When a B-for-Ga substitution complexed with a Ga monovacancy in gallium mononitride (in the q = -3 charge state) is calculated with DFT-r2SCAN (remark: such values missed their lab check), the initial-state N 1s binding-energy shift from the perfect crystal (one atom 1.1 Å from the defect's centre) is -2.40 eV, the initial-state N 1s binding-energy shift from the perfect crystal (mean over 2 atoms 2.3 Å from the defect's centre) is -0.89 eV, the initial-state N 1s binding-energy shift from the perfect crystal (one atom 2.7 Å from the defect's centre, the lower in value of 2 sorts there) is -2.60 eV, the initial-state N 1s binding-energy shift from the perfect crystal (one atom 2.7 Å from the defect's centre, the higher in value of 2 sorts there) is -2.53 eV, the initial-state N 1s binding-energy shift from the perfect crystal (one atom 3.2 Å from the defect's centre) is -0.90 eV and the initial-state N 1s binding-energy shift from the perfect crystal (one atom 3.5 Å from the defect's centre) is -2.49 eV.
When gaseous NHEt (name: ethylaminyl radical) is calculated with ωB97X-D3(BJ), the shortest C-H bond length is 1.092 Å, the longest C-H bond length is 1.103 Å, the C-C distance is 1.521 Å, the C-N bond length is 1.439 Å and the N-H bond length is 1.025 Å.
We ran HSE06 on r2SCAN geometries on a Ga atom (bonded to 5 O at 1.81 to 2.30 Å) (the lower in coupling of 2 such) in non-crystalline Ga2O3 (quenched structure 1, no defects) (remark: such values missed their lab check; a learned potential made the glass) and found that its quadrupole coupling C_Q of ⁷¹Ga is -24.8 MHz.
When a C atom (bonded to 2 H and 2 C) of intact adsorbed EtCOOH on uncovered (111) face of copper (at a coverage of 1.14/nm²) is calculated with RPBE ΔSCF on r2SCAN+rVV10 geometries (remark: its lab check passed, but had no case like this; the hole is probably overscreened in this small cell; a charge-transfer final state, so the main line may lie higher), the core-level C 1s binding energy (from the Fermi level, calibrated to one measured line) is 286.21 eV.
We ran r2SCAN-D4//ωB97X-D3(BJ) on the gas-phase dissociative electron attachment e⁻ + SiMe2(NMe2)2 → SiMe2(NMe2) + NMe2⁻ (remark: not checked against measurements) and found that its thermochemical threshold energy at 0 K is 3.32 eV.
When gaseous WH2F3⁺ (singlet, cation of: trifluorodihydridotungsten) is calculated with ωB97X-D3(BJ), the zero-point energy is 0.669 eV, the lowest harmonic wavenumber is 171 cm-1 and the highest harmonic wavenumber is 2180 cm-1.
We ran ωB97M-V//ωB97X-D3(BJ) on the gas-phase dissociation Sn(O)H⁺ (rearranged) → SnH + O⁺ (remark: not checked against measurements) and found that its dissociation energy at 0 K is 12.66 eV.
When a Zn atom (bonded to 4 O; 3.72 Å from the defect) at an O vacancy holding one H (charge -1; as H on metal; the missing O was bonded to 1 Ga and 3 Zn; nearest metals Zn at 2.0 Å, Ga at 2.2 Å, Zn at 2.5 Å, Zn at 2.5 Å and Zn at 2.7 Å) in amorphous InGaZnO4 with a low mass density of 5.53 g cm⁻³ is calculated with HSE06 on r2SCAN geometries (remark: such values missed their lab check; a learned potential made the glass; it may ionize in a larger cell; metals trap two of the electrons, and in HSE06 such forms are almost never as stable as charge +1), the quadrupole coupling C_Q of ⁶⁷Zn is 25.5 MHz.
When wurtzite AlN with B on 16.7% of the cation sites ((0001) film at 0% biaxial strain, one quasi-random Al40B8N48 cell, lowest unconstrained path found for polarization reversal in 48 formula units) is calculated with HSE06 on r2SCAN+rVV10 geometries (remark: not checked against measurements), the switching barrier is 77.9 meV per formula unit.
We ran harmonic transition-state theory on optB88-vdW//rev-vdW-DF2 on the surface reaction CpH(ads) → Cp(ads) + H(ads) on CoSi(100) with Co/Si termination (remark: the same calculation in rev-vdW-DF2 missed its lab check on barriers) and found that its log10 of the forward rate constant in s⁻¹ (200 °C) is 7.9, its log10 of the forward rate constant in s⁻¹ (300 °C) is 9.0, its log10 of the forward rate constant in s⁻¹ (400 °C) is 9.7, its log10 of the backward rate constant in s⁻¹ (300 °C, per site at unit coverages) is 7.9 and its log10 of the reaction probability per collision from the gas (300 °C) is 0.0.
We ran LAK ΔSCF on r2SCAN geometries on an In atom (neighbours O at 2.12, 2.13, 2.15 and 2.22 Å; H at 1.87 Å; nearest metal In at 3.10 Å; 1.87 Å from the defect) at an O vacancy holding one H (charge +1; as H on metal; the missing O was bonded to 2 In and 1 Zn; nearest metals In at 2.0 Å, Zn at 2.1 Å, In at 2.1 Å, Ga at 3.5 Å and In at 3.5 Å) in amorphous In-Ga-Zn oxide (In:Ga:Zn = 4:2:3) (remark: not checked against measurements; a learned potential made the glass; without the cell's charged background, about 0.2 eV higher per unit of positive charge) and found that its core-level In 3d binding-energy shift (relative to its element's mean in the defect-free film) is 0.70 eV.
We ran PBE0-D3(BJ) on the gas-phase reaction MgCpBr → MgCp + Br (remark: not checked against measurements) and found that its bond dissociation enthalpy at 298 K is 405.9 kJ/mol and its reaction entropy at 298 K and 1 bar is 126 J/(mol K).